Simulation summary

## double perovskite La2MgTiO6
r2SCAN meta-GGA results
energy to sulfide it with H2S: -0.10 eV per H₂S